Computed values

AlAs (F-43m), Si on As's site at the Al core of the 90° Shockley partial, Burgers vector 1/6⟨112⟩, line along ⟨110⟩, glide plane (111), core structure: glide set, with the double-period reconstruction, one defect per 16.1 Å of line by HSE06 on r²SCAN geometries (remark: not checked against measurements; includes the potential of a charged line, which depends on the cell) => transition level above the bulk valence band (+1/-1, at the core) 1.41 eV
hexagonal SiC (P6₃mc), interstitial C atom at the Si-type core of the Frank partial of vacancy character, 4H polytype, Burgers vector 1/4[0001], line along ⟨11-20⟩, fault plane (0001), lowest core structure found, one defect per 12.3 Å of line by HSE06 on r²SCAN geometries (remark: not checked against measurements) => transition level above the bulk valence band (0/-1, in the bulk) 2.53 eV, transition level above the bulk valence band (-1/-2, in the bulk) 2.74 eV
GaAs (F-43m), interstitial F at the As core of the perfect 60° dislocation, Burgers vector 1/2⟨110⟩, line along ⟨110⟩, glide plane (111), core structure: glide set, with a 5/7 ring and a single period, one defect per 16.0 Å of line by r²SCAN (remark: not checked against measurements; includes the potential of a charged line, which depends on the cell) => transition level above the bulk valence band (+1/-1, at the core) 0.59 eV
hexagonal AlN (P6₃mc), aluminum vacancy at a perfect basal screw dislocation, Burgers vector 1/3⟨11-20⟩, line along ⟨11-20⟩, core structure: shuffle set, in the middle of a six-membered ring, one defect per 12.4 Å of line by r²SCAN (remark: not checked against measurements) => transition level above the bulk valence band (-1/-2, in the bulk) 1.91 eV, transition level above the bulk valence band (-2/-3, in the bulk) 2.32 eV